Computed values

At the DFT-PBEsol level, CoNi2Zn (space group I4/mmm) shows a net magnetization of 0.57 μB/atom.

According to DFT (r2SCAN), the tetragonal ordered Hg₀.₇₅Zn₀.₂₅Se(100) surface (space group No. 121) (6.0 Å film) has a calculated band-gap energy of 1.44 eV.

At the hybrid DFT (HSE06) level, the monoclinic SnSr₅Se₆(010) surface (space group No. 12) (13.1 Å film) shows a calculated minimum direct energy gap of 2.607 eV.

At the hybrid DFT (HSE06) level, a slab model of the (010) surface of Zr₂YCa₃N₆ (about 10 Å thick ({11-20} on the underlying hexagonal axes), with Cd for the outermost Ca) shows an electronic density of states near the Fermi level (within about 0.2 eV) of 0.416 states/eV per atom.

At the DFT (r2SCAN) level, copper substituting for palladium (CuPd) (12-fold site) in monoclinic Pd₅La₃Si (space group No. 12) (1 in 20) shows an electronic density of states near the Fermi level (within about 0.4 eV) of 0.482 states/eV per atom.

According to hybrid DFT (HSE06), the tetragonal RhCs₂F₄Cl₂(100) surface (space group No. 139) (6.9 Å film) has an ionisation energy of 7.59 eV.

At the rev-vdW-DF2 level, the monoclinic Sn₂Zn₂Sr(100) surface (space group No. 11) (14.0 Å film) (remark: doubtful: it includes the strain energy of another functional's geometry) shows a specific surface energy of 0.63 J/m².

According to DFT (r2SCAN), monoclinic Pd₂Cs₄Te₃Se (space group No. 6) has a volume per atom of 37.1 Å³/atom.

At the DFT (r2SCAN) level, the (110) surface of Nb2RuTe4 (space group C2/m) (10.6 Å film) shows a vacuum work function of 4.69 eV.

At the DFT (LDA) level, a neutral missing copper atom (VCu) in orthorhombic Ga₉Cu₂Sc₃ (space group No. 71) (42-atom cell) shows an electronic density of states near the Fermi level (within about 0.4 eV) of 0.366 states/eV per atom.

According to M11, hafnium substituting for zirconium (HfZr) in hexagonal ZrS₂ (space group No. 186) (1 in 8) has a calculated maximum gap around the Fermi energy of 6.392 eV and a calculated E_LUMO − E_HOMO of 6.392 eV. Measurements on undoped ZrS2 (1T, P-3m1) find a band gap of 1.68 eV.

At the MACE-MPA-0 (machine-learned potential) level, monoclinic SnHfZn₂O₆ (space group No. 14) (remark: doubtful: the cell and its end members may not have kept one structure) shows a mixing energy relative to ZnHfO₃ and ZnSnO₃ in the Pnma structure of 1.970 meV per atom.

At the DFT (r2SCAN) level, CsNa2TaSe2S2 (space group Fmm2) shows a volume per atom of 30.9 Å³/atom.

At the HISS level, the (001) surface of YScIr (space group Pnma) (12.8 Å film) (remark: doubtful: it includes the strain energy of another functional's geometry) shows a specific surface energy of 1.22 J/m².

According to r2SCAN+rVV10, monoclinic Ge₂Si₂C (space group No. 8) has an electronic density of states near the Fermi level (within about 0.2 eV) of 0.035 states/eV per atom.

According to DFT-PBEsol, the (11-20) surface of BaTlSb (space group P63mc) (9.7 Å film) has an ionisation energy of 3.47 eV.

At the PBEsol+DMFT level, a slab model of the (100) surface of Fe₂CaSiP (about 8 Å thick, with Ba for the outermost Ca) shows a highest long-lived on-site d-electron moment in the paramagnetic (PM) phase of 1.315 μB, a largest unscreened (instantaneous) d-shell local moment of 1.989 μB and a quasiparticle mass enhancement 1/Z of 2.578.

According to rev-vdW-DF2, SC16 GaAs has a calculated E_LUMO − E_HOMO of 0.000 eV.

According to DFT (r2SCAN), cubic Ni₃CoIr₄Zr₄Hf₄ (space group No. 215) has a formation energy per atom of -0.68 eV atom⁻¹.

At the DFT (r2SCAN) level, tetragonal GaInCa₂N₂ (space group No. 99) shows a lattice parameter along the a axis of 3.612 Å and a c lattice constant of 7.834 Å.

According to TASK, a neutral missing fluorine atom (VF) in orthorhombic NaHF₂ (space group No. 58) (32-atom cell) has a net magnetic moment of the simulation cell (spin only) of 1 μB and a maximum site-projected spin moment of 0.120 μB.

According to DFT (r2SCAN), a neutral missing silver atom (VAg) in monoclinic AgCaF₄ (space group No. 15) (24-atom cell, from the pure elements) (remark: doubtful) has a formation energy of 2.58 eV.

According to WC, TaWCr4 (space group F-43m) has an electronic density of states near the Fermi level (within about 0.4 eV) of 1.262 states/eV per atom.

At the HISS level, the orthorhombic Ni₃CoFe(001) surface (space group No. 63) (6.9 Å film) (remark: doubtful: it includes the strain energy of another functional's geometry) shows a specific surface energy of 1.50 J/m².

According to SOGGA11, tantalum substituting for niobium (TaNb) in orthorhombic MoW₄Nb (space group No. 38) (1 in 6) has an electronic density of states near the Fermi level (within about 0.4 eV) of 0.447 states/eV per atom.

At the hybrid DFT (HSE06) level, a slab model of the (110) surface of ZnAu₂Y₃ (about 13 Å thick, with Li for the outermost Au) shows a vacuum work function of 3.54 eV.

At the SevenNet-l3i5 (machine-learned potential) level, the (010) surface of BiSO3F (space group P21/m) (14.2 Å film) shows a specific surface energy of 0.25 J/m².

According to HSE12s, a sheet of HfSeTe (space group Pm) (1 layer) has an ionisation energy of 5.15 eV.

At the HISS level, rhombohedral AgW₆ (space group No. 148) shows an electronic density of states near the Fermi level (within about 0.2 eV) of 0.318 states/eV per atom.

At the HISS level, a neutral missing potassium atom (VK) in orthorhombic CuBaK₂N₆O₁₂ (space group No. 69) (44-atom cell) (remark: doubtful) shows a calculated maximum gap around the Fermi energy of 2.484 eV.

At the PET-OMat-S+D3(BJ) (machine-learned potential) level, P2Se3 (space group P21/c) (remark: doubtful: it relaxed to a cell whose proportions differ from the given one's by over 8%) shows a volume per atom of 23.8 Å³/atom.

At the DFT (r2SCAN) level, copper substituting for zinc (CuZn) in tetragonal ordered Mg₀.₅Zn₀.₅O (space group No. 129) (1 in 8) shows a lattice parameter along the a axis of 3.003 Å, a c lattice constant of 8.445 Å, a ⟨d⟩ from the doped site to its 6 NNs of 2.124 Å and a lattice volume change on a per-atom basis of -0.020 %.